Simulation summary

Within r2SCAN, Zr3Fe4As4 [Pm] (remark: metallic, and in good metals electrons carry most of the heat) is found to have a bulk over shear modulus of 1.89, a longitudinal sound speed of 5.32 km/s, a transverse sound speed of 2.97 km/s, a mean sound speed of 3.30 km/s, a Debye temperature of 383 K and a minimum lattice thermal conductivity of 0.95 W/(m K). Within r2SCAN+U, Cl2 O1 U1 [Pbam] is found to have a net magnetic moment of 0.50 μB per atom.